Calculated properties

DD-r²SCAN gives a vacancy of Ge in α-quartz GeO2 (P3121) (net spin 0 μB at charge -2 and 1 μB at charge -3, in a metastable form at charge -2) (remark: one charge is never the lowest (negative U); an unsure charge correction) a total mass-weighted distortion ΔQ (-2/-3) of 20.48 amu^½ Å and a largest shift in atomic position between the relaxed -2 and -3 charge states of 1.69 angstrom.